Simulation summary

| Crystal | Symmetry | Theory | Remark | Total magnetic moment per atom [Bohr magnetons per atom] |
|---|---|---|---|---|
| tetragonal Ti2Cu2In | No. 127 | r2SCAN meta-GGA | - | 0.00 |
| rhombohedral AcScSe2 | No. 160 | r2SCAN meta-GGA | - | 0.00 |
| trigonal KAl(SeO4)2 | No. 147 | r2SCAN meta-GGA | - | 0.00 |
| hexagonal LiIO3 | - | r2SCAN meta-GGA | - | 0.00 |
| rhombohedral Li3Al2Nb3O12 | No. 146 | DFT-LDA | - | 0.00 |
| orthorhombic CsGaSiO4 | No. 33 | r2SCAN meta-GGA | - | 0.00 |
| orthorhombic NaBaBi | No. 62 | HSE06+D3 | - | 0.00 |
| trigonal Th2GeON | No. 156 | r2SCAN meta-GGA | the magnetic order is undecided | 0.05 |